Calculated properties

## Sr<sub>2</sub>ScCuO<sub>6</sub> (space group Fm-3m, no. 225)
r²SCAN results
density of states N(E) averaged over approximately E<sub>F</sub> ± 0.2 eV: 0.430 states/eV per atom

## Mn3Pt5 (space group P2/m), +0.5% biaxial strain in the (001) plane
r²SCAN results
density of states N(E) averaged over approximately E<sub>F</sub> ± 0.4 eV: 0.515 states/eV per atom
maximum atom-resolved spin moment: 3.981 Bohr magnetons

## CoNiV<sub>2</sub>Sb<sub>4</sub> (space group P-3m1, no. 164), biaxially strained by -0.75% in the (0001) plane
r²SCAN results
density of states N(E) averaged over approximately E<sub>F</sub> ± 0.2 eV: 0.714 states/eV per atom
ΔE vs. the undeformed cell: 0.930 meV atom⁻¹
average in-plane stress (tensile positive): -1.104 GPa

## LuSbO4 (space group P21/c)
HSE06 results
ρ<sub>calc</sub>: 8.201 g/cm^3
mean nearest-neighbour (NN) spacing: 1.996 Å
lattice parameter a: 7.553 Å
b-axis lattice constant: 5.274 Å
lattice parameter c: 7.421 Å
angle β between the conventional lattice vectors a and c: 98.83 deg

## ordered In<sub>0.25</sub>Al<sub>0.75</sub>As<sub>0.125</sub>P<sub>0.125</sub>Sb<sub>0.75</sub> (space group Cm, no. 8)
r²SCAN results
volume per atom: 29 Å^3/atom

## CoPt<sub>4</sub> (space group I4/mmm, no. 139)
PBEsol results
C<sub>13</sub>: 216.8 GPa
C<sub>33</sub>: 354.0 GPa
C<sub>44</sub>: 100.1 GPa
maximum atom-resolved spin moment: 1.921 Bohr magnetons
spin-orbit-induced magnetic anisotropy energy (positive for an easy axis): 0.309 meV atom⁻¹
MCA energy density (+ easy axis, − easy plane): 3.487 MJ/m³

## Cu<sub>3</sub>Fe<sub>2</sub>Co (space group Pm, no. 6)
MACE-MPA-0 (machine-learned potential) results
remark: doubtful
volume per atom: 12 Å^3/atom

## Cr3Cu (space group Cmmm)
PBEsol results
volume per atom: 11 Å^3/atom

## Mo<sub>3</sub>MnSn<sub>2</sub>C<sub>2</sub> (space group P3m1, no. 156), constrained to the Mo<sub>3</sub>MnGa<sub>2</sub>C<sub>2</sub> lattice
BEEF-vdW results
density of states N(E) averaged over approximately E<sub>F</sub> ± 0.2 eV: 0.586 states/eV per atom
DOS spin polarization near E<sub>F</sub>: -16.72 %
maximum atom-resolved spin moment: 1.331 Bohr magnetons

## Co<sub>3</sub>GeSi (space group Cmcm, no. 63), biaxially strained by -2.4% in the (001) plane
LDA (VWN) results
net spin moment: 0.2 μB/atom

## Ga<sub>2</sub>In<sub>5</sub>As<sub>2</sub>Sb<sub>5</sub> (space group R3m, no. 160), at 0.5 GPa
MACE-MPA-0 (machine-learned potential) results
volume per atom: 32 Å^3/atom

## CaGa<sub>4</sub>O<sub>7</sub> (space group C2/c, no. 15), uniaxial strain ε = +1.6% along [100]
PBEsol results
calculated direct gap E<sub>g</sub>,dir: 2.683 eV

## BaTiRuO<sub>6</sub> (space group P-31m, no. 162)
r²SCAN results
ρ<sub>calc</sub>: 4.775 g/cm^3
mean nearest-neighbour (NN) spacing: 2.002 Å
lattice parameter a: 5.264 Å
lattice parameter c: 11.08 Å

## CaZn<sub>5</sub>Se<sub>6</sub> (space group C2/m, no. 12)
PET-OMat-S (machine-learned potential) results
volume per atom: 21 Å^3/atom

## MoBr<sub>3</sub> (molybdenum(III) bromide) (space group Pm-3m, no. 221)
HSE06 results
remark: not the ground state; doubtful: the result may owe much to the strain of another method's geometry
maximum atom-resolved spin moment: 2.451 Bohr magnetons

## C<sub>2</sub>H<sub>6</sub>Cl<sub>5</sub>TaTe (space group Cmc2<sub>1</sub>, no. 36), at 3 GPa
rVV10 results
harmonic average of the effective mass of holes over crystal directions: 1.225 m0

## CaFe<sub>2</sub>BiO<sub>6</sub> (space group R3, no. 146), antiferromagnetic order between adjacent (0001) planes
HSE06 results
net spin moment: 0.1 μB/atom

## MgZrO<sub>3</sub> (magnesium zirconium trioxide) (space group P4mm, no. 99)
PBEsol results
remark: doubtful
harmonic average of the effective mass of holes over crystal directions: 1.479 m0

## CaLaFe<sub>4</sub>Ge<sub>4</sub> (space group P4/mmm, no. 123)
PBEsol results
compression modulus: 114 GPa

## K<sub>2</sub>NbCl<sub>2</sub>Br<sub>4</sub> (space group C2/m, no. 12)
PBEsol+DMFT results
long-time d-shell moment in the paramagnet (maximum over sites): 0.935 Bohr magnetons
max. d-shell μ<sub>inst</sub>: 1.641 Bohr magnetons

## AlHf2NbO8 (space group I-4m2), -2.4% biaxial strain in the (001) plane, other dimensions held
r²SCAN results
calculated bandgap energy: 2.9 eV

## Sc<sub>3</sub>Cu<sub>2</sub>Si<sub>4</sub> (space group C2/m, no. 12)
r²SCAN results
volume per atom: 16 Å^3/atom

## MnNi<sub>2</sub>Bi<sub>3</sub>S<sub>6</sub> (space group C2/m, no. 12)
MACE-MPA-0 (machine-learned potential) results
E<sub>f</sub>: -0.3 eV per atom

## NbMoCr<sub>2</sub>N<sub>2</sub> (space group P4mm, no. 99), biaxially strained by -0.5% in the (001) plane
r²SCAN results
strain perpendicular to the (001) plane: 0.273 %